DFT results

Q: What does RPBE give for a Si dangling bond (backed by two Si and one O) near the interface of SiO2 on Si(001) (1.2 Å into the Si from interface 1, total charge 0, reaction: Si-F + H2O → Si-OH + HF) (remark: one path at one site in one model; not checked against measurements)?
A: The Ea,fwd is 1.83 eV, the reverse activation energy is 1.08 eV and the reaction energy (negative = exothermic) is 0.75 eV.

Task: estimate the RPBE result for a Si₂Ge≡Si• defect at the SiO2/Si0.75Ge0.25(110) interface, Si0.75Ge0.25 pseudomorphic to Si (0.8 Å into the Si0.75Ge0.25 from interface 2, total charge 0, reaction: Si• + HF → Si-F + H) (remark: one path at one site in one model; the released atom ends up bonded, not free; not checked against measurements).
Answer: Ea,fwd 1.27 eV, reverse activation energy 1.12 eV and reaction energy (negative = exothermic) 0.15 eV

Q: What does RPBE give for a near-interface O vacancy in polar-face SiO2/4H-SiC interface model 3 (0.6 Å into the amorphous SiO2 from interface 2, the C face, (000-1), of 4H-SiC against SiO2, total charge 0, reaction: Si-C + HF → Si-F + H-C) (remark: one path at one site in one model; may include a change elsewhere in the stack; not checked against measurements)?
A: The Ea,fwd is 2.58 eV, the reverse activation energy is 3.29 eV and the reaction energy (negative = exothermic) is -0.71 eV.

Task: estimate the RPBE result for an As• defect bonded to one each of Al, Ga and In near the Al2O3/In0.5Ga0.5As(001) (As-terminated) interface (1.1 Å into the In0.5Ga0.5As from interface 1, the upper As-terminated (001) face of In0.5Ga0.5As against Al2O3, total charge 0, reaction: among the atoms of As• + NH3, a step that breaks As-As and N-H and forms As-H and As-N) (remark: one path at one site in one model; a more direct path may be much lower; not checked against measurements).
Answer: Ea,fwd 1.04 eV and reverse activation energy 0.31 eV